Calculated properties

PBEsol on r2SCAN+rVV10 geometries run on free-standing HfO2 slab (parent phase: antipolar orthorhombic Pbca, orientation: (100), cation layers: 6), H2O adsorbed on both surfaces at 4 per 26 Å² each, indexed to lattice parameters 10.0, 5.2 and 5.0 Å (remark: the same calculation in r2SCAN+rVV10 missed its lab check; the bare film is only metastable) finished: mean H2O uptake energy per molecule, relative to the adsorbate-free film (negative if downhill) = -1.236 eV
r2SCAN on r2SCAN+rVV10 geometries run on substrate-free ZrO2 film 8 cation layers thick, cut parallel to the (112) plane of the tetragonal P42/nmc crystal, (a, b, c) = (3.6, 3.6, 5.2) Å for indexing, 2:1 F-for-O exchange on both faces, 1 O replaced per face per 37 Å² cell (remark: not checked against measurements; the bare film is only metastable; it may have no barrier to the lower form; only metastable) finished: E(products) − E(reactants) per O replaced by 2 F when the clean slab reacts with HF and liberates H2O = -3.114 eV
r2SCAN on r2SCAN+rVV10 geometries run on free-standing Hf0.5Zr0.5O2 slab (parent phase: antipolar orthorhombic Pbca, orientation: (100), cation layers: 6), Miller indices referred to a 10.0 × 5.2 × 5.1 Å cell, alternating Hf and Zr planes, 2 O replaced by NH per 27 Å² cell on each surface (remark: not checked against measurements; the bare film is only metastable) finished: total-energy change per substitution of NH for O on the bare film, with uptake of NH3 and release of H2O (negative when energetically favoured) = 0.936 eV